First-principles data

| Compound | Case | Method | Remark | log10 of the net turnover frequency in s⁻¹ at 150 °C, neglecting competing reactions | log10 of the net turnover frequency in s⁻¹ at 250 °C, neglecting competing reactions | log10 of the net turnover frequency in s⁻¹ at 350 °C, neglecting competing reactions | log10 of the net turnover frequency in s⁻¹ at 450 °C, neglecting competing reactions |
|---|---|---|---|---|---|---|---|
| dried amorphous SiO2, with strained, exposed Si and 1.4 free OH per nm² | reaction PH2(tBu) → C4H10P* + H* (by P-H scission, with the H going to the surface's O, opening one of the surface's Si-O bonds; PH2(tBu) = (tert-butyl)phosphine), 1.45 nm² cell, gas at 10 Pa | transition-state theory on rev-vdW-DF2//r2SCAN+rVV10 | this method missed its lab check on sticking probabilities; one patch of a glass that a learned potential made; the product can fall back, so it assumes a further step that takes 1 s; the slab has a lower form | 0.2 | -2.3 | -4.0 | -5.2 |